[transition-state theory on r²SCAN+rVV10] clean copper (111) surface, reaction Ru(EtCp)2 → C14H17Ru* + H* (by C-H scission; Ru(EtCp)2 = bis(ethylcyclopentadienyl)ruthenium) at a full inhibitor layer of butyl(dimethylamino)dimethylsilane (bound by SiMe2(nBu)(NMe2) → SiC8H20N* + ½ H2; 1.3 per nm²), 1.48 nm² surface unit cell, gas-phase pressure of 10 Pa (remark: not checked against measurements; an unconfirmed saddle; with estimated vibrations): Arrhenius activation energy of the reaction from the adsorbed state at 250 °C = 1.69 eV, log10(ν / s⁻¹) of the reaction out of the adsorbed state at 250 °C = 13.9, base-10 logarithm of the unimolecular rate constant from the adsorbed state in s⁻¹ at 250 °C = -2.4, decadic logarithm of the reverse reaction rate constant, k in s⁻¹, at 250 °C = 0.6, log10 of the reactive sticking coefficient at 250 °C = -13.1
[optB88-vdW//r²SCAN+rVV10] Cl- and NH-capped β-Si3N4(0001) (6.0 and 6.0 sites/nm², respectively), reaction N-H* + HfCp(NMe2)3 → N-Hf(C5H5)(NMe2)2* + HNMe2 (HfCp(NMe2)3 = (cyclopentadienyl)tris(dimethylamido)hafnium), 1.50 nm² supercell (remark: r2SCAN+rVV10 missed its lab check on barriers; a higher saddle may lie on the way; an unconfirmed saddle): activation barrier relative to the adsorbed state = 3.35 eV, energy of the transition state with respect to the separated reactants = 2.55 eV
[transition-state theory on r²SCAN+rVV10] clean ruthenium (0001) surface, triisobutylaluminium adsorbed on a full inhibitor layer of butanethiol (bound by BuSH → C4H9S* + ½ H2; 5.7 per nm²), 1.57 nm² surface unit cell, gas-phase pressure of 10 Pa (remark: not checked against measurements; with estimated vibrations): log₁₀ of the equilibrium fractional surface coverage of the undissociated molecule at 250 °C, reactions excluded = -9.6
[transition-state theory on rev-vdW-DF2//r²SCAN+rVV10] clean tungsten (110) surface, reaction [C4H9S]* + LaCp3 → C5H5* + [C4H9S]La(C5H5)2 (LaCp3 = tris(cyclopentadienyl)lanthanum) at a full inhibitor layer of butanethiol (bound by BuSH → C4H9S* + ½ H2; 6.1 per nm²), 1.48 nm² surface unit cell, gas-phase pressure of 10 Pa (remark: not checked against measurements; an inhibitor lifts off the surface, over an unknown barrier; from a constrained structure, not a true saddle; with estimated vibrations): base-10 logarithm of the unimolecular rate constant from the adsorbed state in s⁻¹ at 250 °C = -63.4
[transition-state theory on optB88-vdW//r²SCAN+rVV10] clean (100)-oriented TiN surface, TiBr4 adsorbed on a full inhibitor layer of butanethiol (bound by BuSH → C4H9S* + ½ H2; 5.6 per nm²), less one molecule per cell,, 1.78 nm² surface unit cell, gas-phase pressure of 10 Pa (remark: not checked against measurements; the reference layer relaxed to a lower form; with estimated vibrations): log₁₀ of the equilibrium fractional surface coverage of the undissociated molecule at 400 °C, reactions excluded = -9.2
[transition-state theory on rev-vdW-DF2//r²SCAN+rVV10] amorphous HfO2 with 6.7 OH/nm², reaction O-[C3H9Si]* + InMe3 → O-InMe2* + [C3H9Si]Me (InMe3 = trimethylindium) at a full inhibitor layer of (dimethylamino)trimethylsilane (bound by SiMe3(NMe2) + H* → SiC3H9* + C2H7N; 2.5 per nm²), less one molecule per cell,, 1.19 nm² surface unit cell, gas-phase pressure of 10 Pa (remark: not checked against measurements; one patch of a glass that a learned potential made; with estimated vibrations): log10 of the net rate per site in s⁻¹ at 150 °C, ignoring competing reactions = -19.5, log10 of the net rate per site in s⁻¹ at 250 °C, ignoring competing reactions = -16.3, log10 of the net rate per site in s⁻¹ at 350 °C, ignoring competing reactions = -14.1
[transition-state theory on r²SCAN+rVV10] amorphous SiO2 with 4.1 OH/nm², tris(cyclopentadienyl)lanthanum adsorbed on a full inhibitor layer of (dimethylamino)trimethylsilane (bound by SiMe3(NMe2) + H* → SiC3H9* + C2H7N; 2.8 per nm²), less one molecule per cell,, 1.45 nm² surface unit cell, gas-phase pressure of 10 Pa (remark: not checked against measurements; one patch of a glass that a learned potential made; the slab has a lower form; with estimated vibrations): log₁₀ of the equilibrium fractional surface coverage of the undissociated molecule at 250 °C, reactions excluded = -4.8
[transition-state theory on HSE06-D3(BJ)//r²SCAN+rVV10] Si(100)-(2×1) surface with one OH and one H per dimer and all OH groups aligned on one side of the row, reaction O-H* + Hf(NEtMe)4 → O-Hf(NEtMe)3* + HNEtMe (Hf(NEtMe)4 = tetrakis(ethylmethylamido)hafnium), 1.18 nm² surface unit cell, gas-phase pressure of 10 Pa (remark: r2SCAN+rVV10 missed its lab check on sticking probabilities; an upper limit; crowded by its periodic images; no saddle was found): log10 of the net rate per site in s⁻¹ at 150 °C, ignoring competing reactions = 4.1, log10 of the net rate per site in s⁻¹ at 250 °C, ignoring competing reactions = 4.1, log10 of the net rate per site in s⁻¹ at 350 °C, ignoring competing reactions = 4.0, log10 of the net rate per site in s⁻¹ at 450 °C, ignoring competing reactions = 4.0